Within PBE0-D3(BJ), gaseous MoCpH(CO)3 is found to have a total dipole moment of 4.08 D, an ε_HOMO of -6.60 eV, a theoretical E_LUMO − E_HOMO of 5.54 eV, a zero-point energy (ZPE) of 308.8 kJ/mol, a S°(298 K) of 453 J/(mol K) and an ω of the strongest IR band (harmonic) of 2051 cm⁻¹.
gaseous MoO(OSiH2OSiH2OH)F3 was studied in ωB97X-D3(BJ), where its magnitude of the dipole moment equals 3.36 D.
gaseous TeCl(NMe2) (name: chloro(dimethylamido)tellurium) was studied in ωB97M-V without VV10//ωB97X-D3(BJ), where its permanent electric dipole moment equals 2.35 D.
gaseous RhH(cod) (cod: 1,5-cyclooctadiene) was studied in ωB97X-D3(BJ), where its magnitude of the dipole moment equals 2.25 D.
Within ωB97X-D3(BJ), gaseous SiCl2(CH3)2 is found to have a magnitude of the dipole moment of 2.48 D.
gaseous GaMe3(NHMe2) was studied in PBE0-D3(BJ), where its total dipole moment equals 4.20 D, its ε_HOMO equals -6.71 eV, its theoretical E_LUMO − E_HOMO equals 6.25 eV, its zero-point energy (ZPE) equals 532.0 kJ/mol, its S°(298 K) equals 465 J/(mol K) and its ω of the strongest IR band (harmonic) equals 3032 cm⁻¹.
Within scalar-relativistic r2SCAN, an isolated system of one neutral titanium atom and one neutral lutetium atom (sign convention: + for a positive Lu end, state: lowest found) is found to have a dipole moment at a separation of 1.3 Å of -0.63 D, a dipole moment at a separation of 1.4 Å of -0.56 D, a dipole moment at a separation of 1.5 Å of -0.76 D, a dipole moment at a separation of 1.6 Å of -0.58 D, a dipole moment at a separation of 1.8 Å of -1.37 D and a dipole moment at a separation of 2 Å of -1.46 D.
Within scalar-relativistic r2SCAN, an isolated system of one neutral selenium atom and one neutral yttrium atom (sign convention: + for a positive Y end, state: lowest found) is found to have a dipole moment at a separation of 0.7 Å of 2.36 D, a dipole moment at a separation of 0.8 Å of 2.43 D, a dipole moment at a separation of 0.9 Å of 2.33 D, a dipole moment at a separation of 1 Å of -0.03 D, a dipole moment at a separation of 1.1 Å of 0.43 D and a dipole moment at a separation of 1.2 Å of 0.78 D.
gaseous Ti(OC6H5)(N(CH3)2)3 was studied in ωB97X-D3(BJ), where its magnitude of the dipole moment equals 2.13 D.
gaseous 1-C4H8 (name: 1-butene) was studied in ωB97M-V without VV10//ωB97X-D3(BJ), where its permanent electric dipole moment equals 0.48 D and its isotropic static electronic polarizability equals 7.72 Å^3.
Within rev-vdW-DF2, gaseous CuC9H20N3, the monomer of Cu2(iPr-guan)2 (from the crystal with space group C2221, 2 formula units per primitive cell) is found to have a dipole moment magnitude of 1.52 D.
Within PBE0-D3(BJ), gaseous TiCpH3 is found to have a total dipole moment of 1.97 D, an ε_HOMO of -7.79 eV, a theoretical E_LUMO − E_HOMO of 5.79 eV, a zero-point energy (ZPE) of 269.8 kJ/mol, a S°(298 K) of 318 J/(mol K) and an ω of the strongest IR band (harmonic) of 1691 cm⁻¹.
gaseous Al(N(CH3)2)I2 was studied in PBE0-D3(BJ), where its dipole moment (magnitude) equals 1.99 D, its ε_HOMO equals -6.82 eV, its theoretical frontier orbital energy gap equals 5.65 eV, its zero-point energy (ZPE) equals 222.5 kJ/mol and its S°(298 K) equals 413 J/(mol K).
gaseous W(NtBu)2(NMe2)2 was studied in PBE0-D3(BJ), where its total dipole moment equals 0.40 D, its ε_HOMO equals -5.62 eV, its theoretical E_LUMO − E_HOMO equals 5.31 eV, its zero-point energy (ZPE) equals 1094.8 kJ/mol, its S°(298 K) equals 695 J/(mol K) and its ω of the strongest IR band (harmonic) equals 2980 cm⁻¹.
Within ωB97M-V without VV10//ωB97X-D3(BJ), gaseous Nb(NMe2)2 (name: bis(dimethylamido)niobium) is found to have a permanent electric dipole moment of 0.09 D.
Within PBE0-D3(BJ), gaseous TiCl4(py) (py: pyridine) is found to have a total dipole moment of 7.12 D, an ε_HOMO of -8.35 eV, a theoretical E_LUMO − E_HOMO of 5.14 eV, a zero-point energy (ZPE) of 255.2 kJ/mol, a S°(298 K) of 477 J/(mol K) and an ω of the strongest IR band (harmonic) of 473 cm⁻¹.